Compound; Symmetry; Case; Functional; Result; experimental value
triclinic Re2WBa2O12; P-1; -; r2SCAN meta-GGA; "average surface energy of the equilibrium crystal shape 0.23 J/m^2; dominant facet family's share of the equilibrium crystal shape (ECS) area 52 %; flatness of the equilibrium crystal habit 2.16; elongation of the equilibrium crystal habit 1.06; particle sphericity from the Wulff construction 0.79; formation energy at a particle size of 5 nm -2.376 eV/atom"; -
tetragonal TiCs3F7; P4/mbm; face: (0 0 1); r2SCAN+rVV10; "average surface energy of the equilibrium crystal shape 0.31 J/m^2; dominant facet family's share of the equilibrium crystal shape (ECS) area 40 %; flatness of the equilibrium crystal habit 1; elongation of the equilibrium crystal habit 1.4; particle sphericity from the Wulff construction 0.93; formation energy at a particle size of 5 nm -3.428 eV/atom"; -
tetragonal Mo13TaAs; P4/nmm; -; r2SCAN meta-GGA; "average surface energy of the equilibrium crystal shape 0.62 J/m^2; dominant facet family's share of the equilibrium crystal shape (ECS) area 85 %; flatness of the equilibrium crystal habit 10.36; elongation of the equilibrium crystal habit 1; particle sphericity from the Wulff construction 0.43"; -
CuInSnSe4; I-4; -; r2SCAN+rVV10; "average surface energy of the equilibrium crystal shape 0.52 J/m^2; dominant facet family's share of the equilibrium crystal shape (ECS) area 32 %; flatness of the equilibrium crystal habit 1.69; elongation of the equilibrium crystal habit 1; particle sphericity from the Wulff construction 0.90; formation energy at a particle size of 5 nm -0.367 eV/atom"; -
hexagonal Pt; P63/mmc; -; r2SCAN meta-GGA; "average surface energy of the equilibrium crystal shape 1.74 J/m^2; flatness of the equilibrium crystal habit 1.01; elongation of the equilibrium crystal habit 1; particle sphericity from the Wulff construction 0.93; formation energy at a particle size of 5 nm 0.237 eV/atom"; Pt (Fm-3m): mean surface energy 2.28 J/m² (solid at melting point)
tetragonal URbN2F; P4/mmm; face: (0 0 1); r2SCAN meta-GGA; "average surface energy of the equilibrium crystal shape 0.70 J/m^2; dominant facet family's share of the equilibrium crystal shape (ECS) area 33 %; flatness of the equilibrium crystal habit 1.29; elongation of the equilibrium crystal habit 1; particle sphericity from the Wulff construction 0.91; formation energy at a particle size of 5 nm -1.733 eV/atom"; -
rhombohedral AlCu5NiKAs2; R3m; -; r2SCAN meta-GGA; "average surface energy of the equilibrium crystal shape 0.79 J/m^2; dominant facet family's share of the equilibrium crystal shape (ECS) area 42 %; flatness of the equilibrium crystal habit 1.71; elongation of the equilibrium crystal habit 1; particle sphericity from the Wulff construction 0.87; formation energy at a particle size of 5 nm -0.171 eV/atom"; -
scheelite ZrGeO4; -; -; DFT (PBEsol); "average surface energy of the equilibrium crystal shape 1.28 J/m^2; dominant facet family's share of the equilibrium crystal shape (ECS) area 38 %; flatness of the equilibrium crystal habit 1.29; elongation of the equilibrium crystal habit 1; particle sphericity from the Wulff construction 0.94; formation energy at a particle size of 5 nm -2.538 eV/atom"; -